Calculations on CuAlC2O6 (#148) with MACE-MPA-0 (machine-learned potential) yield an elastic constant C11 of 230.9 GPa, an elastic constant C12 of 76.71 GPa, an elastic constant C13 of 51.50 GPa, an elastic constant C33 of 109.3 GPa and an elastic constant C44 of 1.15 GPa.